{"formula": "orthorhombic Pb4Hf2ZrSnO12", "sg": "Amm2", "xc": "DFT-PBEsol", "highest phonon frequency at q = 0 for the cell used in the calculation [1/cm]": 810.8}
{"formula": "monoclinic SiGe", "sg": "C2/m", "xc": "DFT-PBEsol", "calculated band gap Eg [eV]": 0.4, "experimental value": "Si0.5Ge0.5 (alloy, amorphous): optical gap 1.43 eV (film, hydrogenated a-Si,Ge:H, about 50 at.% Ge, magnetron sputtered, Tauc plot)"}
{"formula": "orthorhombic ScNbB2", "sg": "Pmn21", "xc": "MACE-MPA-0 (machine-learned potential)", "atomic volume [Å^3/atom]": 12}
{"formula": "(11-20) trigonal Si2GeSn surface", "sg": "P3m1", "case": "4.1 Å film, hydrogen-capped", "xc": "DFT-PBE", "z_max − z_min of the non-H nuclei in the slab [Å]": 2.144, "minimum interatomic distance excluding H atoms [Å]": 2.400}
{"formula": "Hf2RuNi", "sg": "P4/mmm", "case": "(110) surface, 9.1 Å film", "xc": "DFT-PBEsol", "density of states within about 0.2 eV of the Fermi energy [states/eV per atom]": 0.827}
{"formula": "monoclinic GaAlO3", "sg": "Cm", "xc": "DFT-PBEsol", "cell length a [Å]": 12.07, "b lattice parameter [Å]": 2.981, "c lattice constant [Å]": 5.720, "crystallographic density Dx [g/cm^3]": 4.811, "mean nearest-neighbour distance [Å]": 1.826, "cell angle beta (conventional cell) [degrees]": 103.8}
{"formula": "SnCuO2", "sg": "P4mm", "case": "sheet, 2 layers", "xc": "PBE+D3(BJ)", "mean nearest-neighbour distance [Å]": 2.025, "thickness excluding van der Waals radii [Å]": 5.924, "average interlayer spacing [Å]": 4.374}
{"formula": "AlBN2", "sg": "Pmc21", "case": "(010) surface, 5.0 Å film", "xc": "DFT-HSE06", "calculated band gap Eg [eV]": 3.0}